{"formula": "Zr migration along a Σ3 [1-10](112) symmetric tilt boundary of bcc-Mo", "xc": "DFT-PBEsol", "remark": "the same calculation in r2SCAN missed its lab check", "E_seg relative to the most stable bulk Mo site (negative = bound) [eV]": -0.02}
{"formula": "C diffusion along the Mo(110)/Ti-terminated TiN(111) coincidence interface", "case": "matched at 14:13 surface cells, rotated by 0.8°, TiN strained by 0.2% and -2.7%", "xc": "DFT-r2SCAN", "remark": "this method missed its lab check; an idealized interface", "E_seg relative to the most stable bulk Mo site (negative = bound) [eV]": -2.32}